| crystal | space group | theory | result |
|---|---|---|---|
| CsCaTlF₄ | I4mm, tetragonal | PBEsol | cell volume per atom 20.0 Å3/atom |
| 1T-TiS₂ | P3̄m1, trigonal | HISS | theoretical E_g^dir 1.567 eV |